| Crystal | Space group | Functional | Energy of mixing from CsNaMg2P2 and CsNaMg2As2 in the P4mm structure [meV/atom] |
|---|---|---|---|
| tetragonal Mg4Na2Cs2AsP3 | I4mm | DFT-LDA | -3.302 |